At the PBEsol level, Na3Y3Se5S (Cm) (under 4 GPa pressure) shows a volume of 22.6 Å³ per atom. At the PBEsol level, zincblende GaBi (F-43m) (uniaxially strained by +1% along [110]) shows a volume of 31.8 Å³ per atom.